Calculated properties

compound & space group & case & functional & surface energy per unit area [J m-2] \\
\hline
Ho2ScNi2 & R-3 & (10-11) surface, no spin & r2SCAN & 1.12 \\